Calculated properties

Calculations on silver(I) arsenate (space group P-43n, No. 218) with DFT (PBE) (remark: doubtful) yield a density of states within about 0.4 eV of the Fermi level of 0.089 states/eV per atom.

With DFT-LDA, we obtain for cesium lead tribromide (space group I4/mcm, No. 140) a theoretical band gap of 1.84 eV.

With TPSS, we obtain for K2Na2SiGeAs4 (space group C2, No. 5) (remark: doubtful: it includes the strain energy of another functional's geometry) an energy of mixing from KNaGeAs2 and KNaSiAs2 in the Ima2 structure of 0.985 meV/atom.

Calculations on a neutral Cu vacancy defect (VCu) in stannite copper zinc tin sulfide (32-atom cell, chemical potentials of the pure elements) with DFT (PBEsol) yield a formation energy of 0.79 eV.